First-principles data

Sc3Pt4Sn2 [P-62m] / r2SCAN / magnetic moment 0.00 μB/atom
MgSO3·5H2O [P1] / r²SCAN+rVV10 / formation energy -1.32 eV/atom